ferroelectric Pca2_1 Hf0.5Zr0.5O2(001) film sandwiched between Mo(110) electrodes under short-circuit conditions, 8-cation-layer monodomain film, cation-ordered, sharp interfaces, bcc Mo electrodes strained to the film lattice, 1/2 excess F per terminal cation at the top interface, P referenced to cubic fluorite and directed toward the top electrode
functional: LDA on r²SCAN+rVV10 geometries
remark: the same calculation in HSE06 missed its lab check
electron injection barrier at the electrode from which the polarization points away: 1.36 eV
Φ_n (P pointing toward the interface): 1.45 eV
hole barrier Φ_h at the interface with negative bound polarization charge: 2.62 eV
Schottky barrier for holes Φ_Bp (P toward the contact): 2.53 eV

wurtzite GaN(0001) film sandwiched between Nb-terminated NbN(111) electrodes under short-circuit conditions, 8 cation layers thick, rock-salt NbN strained to match the film, single domain
functional: PBEsol in Quantum ESPRESSO on r²SCAN+rVV10 geometries
remark: the same calculation in HSE06 missed its lab check; an interface reacted; a band edge is near the Fermi level in r2SCAN+rVV10, so carriers may spill into the film; in GaN, electron barriers came out too high and hole barriers too low
electron injection barrier at the electrode from which the polarization points away: 0.47 eV
Φ_n (P pointing toward the interface): -0.07 eV
hole barrier Φ_h at the interface with negative bound polarization charge: 1.48 eV
Schottky barrier for holes Φ_Bp (P toward the contact): 2.02 eV

tetragonal P4mm PbTiO3(001) ferroelectric capacitor with Pt(001) electrodes under short-circuit boundary conditions, 16 cation planes thick, ending in TiO2 below and PbO above, fcc Pt strained to fit the film, abrupt single-domain model, polarized toward the top interface
functional: PBEsol on r²SCAN+rVV10 geometries
remark: the same calculation in HSE06 missed its lab check
electron injection barrier at the electrode from which the polarization points away: 0.79 eV
Φ_n (P pointing toward the interface): 0.76 eV
hole barrier Φ_h at the interface with negative bound polarization charge: 0.91 eV
Schottky barrier for holes Φ_Bp (P toward the contact): 0.95 eV

ferroelectric Pca2_1 Hf0.5Zr0.5O2(001) film sandwiched between W(110) electrodes under short-circuit conditions, 8 cation planes thick, ordered alloy, bcc W strained to fit the film, abrupt single-domain model, polarization counted from cubic fluorite, with Nb in place of all the outermost cations and 1/2 O added for each outermost cation at its top interface, polarized toward the top interface
functional: LDA on r²SCAN+rVV10 geometries
remark: the same calculation in HSE06 missed its lab check
electron injection barrier at the electrode from which the polarization points away: 1.27 eV
Φ_n (P pointing toward the interface): 1.25 eV
hole barrier Φ_h at the interface with negative bound polarization charge: 2.72 eV
Schottky barrier for holes Φ_Bp (P toward the contact): 2.74 eV

a shorted capacitor of wurtzite Al0.67Sc0.33N (0001) between B-ended TiB2(0001) electrodes, 8 cation planes thick, ordered alloy with zigzag chains of the rarer cation, AlB2-type TiB2 strained to fit the film, abrupt single-domain model
functional: RPBE on r²SCAN+rVV10 geometries
remark: the same calculation in HSE06 missed its lab check; the electrode is strained by up to 6.8%; an electrode reconstructed
electron injection barrier at the electrode from which the polarization points away: 1.15 eV
Φ_n (P pointing toward the interface): 2.48 eV
hole barrier Φ_h at the interface with negative bound polarization charge: 2.01 eV
Schottky barrier for holes Φ_Bp (P toward the contact): 0.68 eV

Ir(111)/Pca2_1-HfO2(111)/Ir(111) junction in short circuit, 6 cation layers, mismatch taken up by straining the fcc Ir, abrupt interfaces, no domain walls, P = 0 taken at cubic fluorite
functional: PBEsol on r²SCAN+rVV10 geometries
remark: the same calculation in HSE06 missed its lab check
electron injection barrier at the electrode from which the polarization points away: 2.13 eV
Φ_n (P pointing toward the interface): 2.25 eV
hole barrier Φ_h at the interface with negative bound polarization charge: 2.23 eV
Schottky barrier for holes Φ_Bp (P toward the contact): 2.10 eV

a shorted capacitor of polar (Pca21) Hf0.5Zr0.5O2 (001) between Pt(111) electrodes, 8 cation planes thick, ordered alloy, fcc Pt strained to fit the film, abrupt single-domain model, polarization counted from cubic fluorite
functional: self-consistent HSE06 on r²SCAN+rVV10 geometries
remark: the same calculation in HSE06 missed its lab check; the electrode is strained by up to 5.7%; an electrode reconstructed; a hybrid is unreliable in the metal
electron injection barrier at the electrode from which the polarization points away: 3.34 eV
Φ_n (P pointing toward the interface): 3.45 eV
hole barrier Φ_h at the interface with negative bound polarization charge: 2.41 eV
Schottky barrier for holes Φ_Bp (P toward the contact): 2.31 eV

short-circuited SrRuO3/BaTiO3/SrRuO3 (001) capacitor with a tetragonal P4mm film and SrO-terminated electrodes, 21-cation-layer film, TiO2 termination, SrRuO3 (cubic perovskite) strained to the film lattice, abrupt monodomain model
functional: spin-polarized r²SCAN+rVV10 on geometries relaxed without spin
remark: the same calculation in HSE06 missed its lab check
electron injection barrier at the electrode from which the polarization points away: 1.13 eV
Φ_n (P pointing toward the interface): 0.26 eV
hole barrier Φ_h at the interface with negative bound polarization charge: 1.08 eV
Schottky barrier for holes Φ_Bp (P toward the contact): 1.95 eV

short-circuited SrRuO3/PbTiO3/SrRuO3 (001) capacitor with a tetragonal P4mm film and RuO2-terminated electrodes, 9-cation-layer film, PbO termination, SrRuO3 (cubic perovskite) strained to the film lattice, abrupt monodomain model
functional: PBEsol on r²SCAN+rVV10 geometries
remark: the same calculation in HSE06 missed its lab check; the film is so thin that its interfaces distort its middle; a band edge may be pinned at the Fermi level
electron injection barrier at the electrode from which the polarization points away: 0.67 eV
Φ_n (P pointing toward the interface): 0.12 eV
hole barrier Φ_h at the interface with negative bound polarization charge: 0.86 eV
Schottky barrier for holes Φ_Bp (P toward the contact): 1.42 eV

shorted MIM capacitor with a wurtzite Al0.67Sc0.33N(0001) dielectric and Pt(001) electrodes, 8 cation monolayers, chemically ordered with zigzag rows of the minor cation, single-domain state, abrupt contacts to fcc Pt strained onto the film
functional: PBEsol with a finer k-mesh on r²SCAN+rVV10 geometries
remark: the same calculation in HSE06 missed its lab check; the electrode is strained by up to 5.8%
electron injection barrier at the electrode from which the polarization points away: 1.48 eV
Φ_n (P pointing toward the interface): 1.69 eV
hole barrier Φ_h at the interface with negative bound polarization charge: 1.22 eV
Schottky barrier for holes Φ_Bp (P toward the contact): 1.02 eV

a shorted capacitor of wurtzite Al0.67Sc0.33N (0001) between Ti-ended TiN(111) electrodes, 8 cation planes thick, ordered alloy with zigzag chains of the rarer cation, rock-salt TiN strained to fit the film, abrupt single-domain model, with 2/3 N added for each outermost cation at its top interface, polarized toward the top interface
functional: PBEsol on r²SCAN+rVV10 geometries
remark: the same calculation in HSE06 missed its lab check; the electrode is strained by up to 5.6%
electron injection barrier at the electrode from which the polarization points away: 0.45 eV
Φ_n (P pointing toward the interface): 1.47 eV
hole barrier Φ_h at the interface with negative bound polarization charge: 2.40 eV
Schottky barrier for holes Φ_Bp (P toward the contact): 1.38 eV

shorted MIM capacitor with a wurtzite Al0.67Sc0.33N(0001) dielectric and Al(111) electrodes, 10 cation monolayers, chemically ordered with zigzag rows of the minor cation, single-domain state, abrupt contacts to fcc Al strained onto the film
functional: LDA on r²SCAN+rVV10 geometries
remark: the same calculation in HSE06 missed its lab check; an electrode reconstructed
electron injection barrier at the electrode from which the polarization points away: 0.67 eV
Φ_n (P pointing toward the interface): 0.79 eV
hole barrier Φ_h at the interface with negative bound polarization charge: 2.14 eV
Schottky barrier for holes Φ_Bp (P toward the contact): 2.02 eV